First-principles data

## tetragonal Mg₂Ir₅CoB₂ [P4/mbm]
N12 results
density of states N(E) averaged over approximately EF ± 0.4 eV: 0.610 states/eV per atom
degree of spin polarisation around EF: -29.54 %
maximum spin magnetic moment on a single atom: 1.689 Bohr magnetons

## WZ indium(III) phosphide, Mo atom occupying an In lattice site (Mo_In), 1 in 18
PBEsol+DMFT results
largest persistent d-electron local moment in the paramagnet: 0.915 Bohr magnetons
largest unscreened (instantaneous) d-shell local moment: 1.832 Bohr magnetons

## Nb2GaC MAX phase [P63/mmc], As substituting for Ga, 1 in 8
DFT (PBEsol) results
remark: doubtful
energy of substitution: -0.03 eV

## orthorhombic Ta₅Ru (010) surface [Cmmm], 6.8 Å film
DFT (r2SCAN) results
average nearest-neighbor distance: 2.741 Å
slab thickness d between the centres of the outermost atoms: 4.534 Å
shortest nearest-neighbor distance: 2.700 Å

## cubic TiVMoCo (110) surface [F4̄3m], 4.2 Å film
DFT (r2SCAN) results
density of states N(E) averaged over approximately EF ± 0.2 eV: 0.937 states/eV per atom

## monoclinic Sr₂CuGe₂ [C2/m]
DFT (PBEsol) results
E_f: -0.50 eV per atom

## trigonal ordered Hg₀.₂₅Zn₀.₇₅S₀.₇₅Te₀.₂₅ (112̄0) surface [P3m1], 4.0 Å film
hybrid DFT (HSE06) results
electron affinity: 3.21 eV

## triclinic HgAl₂Te₂Se₂ [P1]
PET-OMAD-S (machine-learned potential) results
average volume per atom: 28.6 Å3/atom

## tetragonal Ba₂Fe₂OSe₂F₂ (100) surface [I4/mmm], 8.2 Å film
DFT (PBEsol) results
remark: doubtful
degree of spin polarisation around EF: -29.41 %

## tetragonal YScSb (100) surface [P4/nmm], 4.3 Å film
HSE03 results
computed energy band gap: 0.00 eV

## tetragonal ZrPS (100) surface [P4/nmm], 8.9 Å film
DFT (r2SCAN) results
density of states N(E) averaged over approximately EF ± 0.2 eV: 0.515 states/eV per atom

## trigonal PbCo₂F₆ [P3̄1m], neutral Co interstitial (Coᵢ), 27-atom cell, from the pure elements
DFT (r2SCAN) results
remark: doubtful: two programs disagree under PBEsol
E_f: 2.86 eV

## cubic ZrAgZn₂ (110) surface [Fm3̄m], 11.3 Å film
rev-vdW-DF2 results
vacuum work function: 4.47 eV

## rhombohedral Li₂AgBiCl₆ [R3], neutral Li interstitial (Liᵢ), 30-atom cell, from the pure elements
vdW-DF-cx results
remark: doubtful: it includes the strain energy of another functional's geometry
E_f: -1.15 eV

## monoclinic TiSn₄S₉Se [Cm], 2D sheet, 2 layers
HSE06+D3(BJ) results
remark: doubtful: differences from other cells or methods may come from unequal k-meshes, smearings or other settings
computed energy band gap: 1.13 eV

## rhombohedral InGa₂B₂Sb₅ (112̄0) surface [R3m], 8.2 Å film
optPBE-vdW results
remark: doubtful: it includes the strain energy of another functional's geometry
surface energy σ: 0.35 J/m²